DFT results

Task: estimate the r²SCAN+rVV10 result for the (110) cubic YIr3B surface [No. 221].
Answer: E_vac − EF 4.55 eV

Task: estimate the DFT-r2SCAN result for the (11-20) rhombohedral Li4ZnGa2 surface [No. 166].
Answer: E_vac − EF 3.83 eV

Q: What does DFT-r2SCAN give for the (111) surface of orthorhombic NbGe2 (niobium digermanide) [No. 63]?
A: The E_vac − EF is 4.51 eV.

Task: estimate the DFT-r2SCAN result for the (100) cubic ZnSc26N27 surface [No. 225].
Answer: E_vac − EF 4.13 eV

Q: What does DFT-r2SCAN give for the (210) surface of Ni2BeAl [Fm-3m] (no spin)?
A: The E_vac − EF is 4.49 eV.

Task: estimate the DFT-r2SCAN result for the (310) tetragonal Y4InAlSi4 surface [No. 83].
Answer: E_vac − EF 3.55 eV

Task: estimate the DFT-r2SCAN result for the (10-3) monoclinic Mn2FeC surface [No. 14].
Answer: E_vac − EF 4.35 eV

Q: What does DFT-r2SCAN give for the (111) cubic Ta6InSb surface [No. 200]?
A: The E_vac − EF is 4.08 eV.

Task: estimate the DFT-r2SCAN result for the (110) surface of orthorhombic VO (vanadium monoxide) [No. 63].
Answer: E_vac − EF 3.19 eV

Task: estimate the DFT-r2SCAN result for the (100) rock-salt indium(III) nitride surface [No. 225].
Answer: E_vac − EF 4.30 eV

Task: estimate the DFT-r2SCAN result for the (213) surface of Ta8MoGa2Sn [P42/mmc].
Answer: E_vac − EF 4.04 eV

Q: What does DFT-r2SCAN give for the (211) cubic VWTc2 surface [No. 225]?
A: The E_vac − EF is 4.24 eV.

Q: What does DFT-r2SCAN give for the (102) surface of Fe2NiPd [P4/mmm]?
A: The E_vac − EF is 4.72 eV.

Task: estimate the DFT-r2SCAN result for the (013) surface of WRuB4 [Pmma].
Answer: E_vac − EF 4.69 eV

Q: What does DFT-r2SCAN give for the (131) orthorhombic TaW surface [No. 65]?
A: The E_vac − EF is 4.85 eV.

Q: What does DFT-r2SCAN give for the (191) orthorhombic Pd5Au2In2 surface [No. 63]?
A: The E_vac − EF is 4.78 eV.